Calculations on an Al substitutional on C (AlC) in 3C-silicon carbide (#216) (defect density 1e20 cm-3, +1 charge state, 2 unpaired spins, electron-phonon scattering not included) with PBEsol (partly with r²SCAN force constants) + T-matrix and Boltzmann transport (remark: the same calculation in r2SCAN missed its lab check on dopants that give free carriers; the defect's scattering is probably a little low; leaves out scattering by the defect's spin or reorientation; rough, as its electronic state depends on the k-points; sensitive to a small gap between the defect's levels) yield an average rate of phonon scattering by defects at 2 THz of 1.0 ns⁻¹, an average rate of phonon scattering by defects at 3 THz of 8.3 ns⁻¹, an average rate of phonon scattering by defects at 4 THz of 200 ns⁻¹, an average rate of phonon scattering by defects at 6 THz of 250 ns⁻¹, an average rate of phonon scattering by defects at 8 THz of 210 ns⁻¹ and an average rate of phonon scattering by defects at 12 THz of 150 ns⁻¹.
With HSE06 (partly with r²SCAN force constants) + T-matrix and Boltzmann transport, we obtain for P on Al's site in zinc-blende AlAs (F-43m) (neutral, 1e20 defects/cm³) (remark: the same calculation in r2SCAN missed its lab check; from a small supercell, whose images affect the defect strongly; the force constants are rough) an average rate of phonon scattering by defects at 0.5 THz of 0.34 ns⁻¹, an average rate of phonon scattering by defects at 1 THz of 8.7 ns⁻¹, an average rate of phonon scattering by defects at 1.5 THz of 140 ns⁻¹, an average rate of phonon scattering by defects at 2 THz of 220 ns⁻¹, an average rate of phonon scattering by defects at 3 THz of 69 ns⁻¹ and an average rate of phonon scattering by defects at 4 THz of 53 ns⁻¹.